formula  symmetry  case  theory  density of states N(E) averaged over approximately E_F ± 0.4 eV [states/eV per atom]
WSi2C3  P3m1  v_C (q = 0) (next to 4 Si), 24-atom cell  LDA  0.331
Nb2W2S7Te  P3m1  Sb substituting for Nb (3-fold site), 16.7% Sb  r2SCAN  0.324
La2NiCuSi4 (lanthanum nickel copper silicide)  C2  -  BEEF-vdW  0.339
ZrRh26  Fm-3m  -  LDA  1.347
AlB2-type HfB2  P6/mmm  Ni substituting for Hf, 1 in 8  r2SCAN  0.188
intermetallic WMoRu3Co3  P-6m2  -  r2SCAN  0.822
TaMoN (tantalum molybdenum nitride)  P4/nmm  Li_Mo, 1 in 8  LDA  0.363
HfTa3C2 (hafnium tantalum carbide)  P-3m1  Nb_Hf, 1 in 6  HSE06  0.298
InGaSb2  R3m  neutral Ga-on-In antisite (site 2 of 2), 32-atom cell  HISS  0.018
Y8C3NSe4  R-3m  -  PBEsol  0.168
intermetallic ZrIrNi  P21/m  -  r2SCAN-L  0.768
intermetallic Cr2Mn3Al  P4/mmm  -  HSE12  0.206